Simulation summary

crystal  space group  system  theory  remark  surface formation energy [J m⁻²]  measured
C49 zirconium disilicide(001) slab  -  9.2 Å thick film  PBE  -  1.5  -
MoPt  Pmma  (001) surface, 9.8 Å film  MACE-MPA-0 (machine-learned potential)  -  2.2  -
ZrHfC2(110) slab  P4/mmm, no. 123  4.6 Å thick film  PBEsol  -  2.0  -
CuAu-type InMg(110) slab  -  4.6 Å thick film  PBEsol  -  0.7  -
indium antimonide (InSb)  -  (110) surface, 6.9 Å thick film  PET-OMat-S (machine-learned potential)  -  0.4  -
PbCdPt(100) slab  P4/nmm, no. 129  14.2 Å thick film  PBE  -  0.5  -
SrZnPF  P4/nmm  (100) surface, 4.0 Å film  vdW-DF2  doubtful: it includes the strain energy of another functional's geometry  0.8  -
orthorhombic tridymite (SiO2)  C2221  (110) surface, 4.4 Å film  SevenNet-0 (machine-learned potential)  -  0.5  SiO2 (amorphous): mean surface energy = 0.259 J/m² (296 K, surface enthalpy, dried precipitated silica gel, heat of solution calorimetry)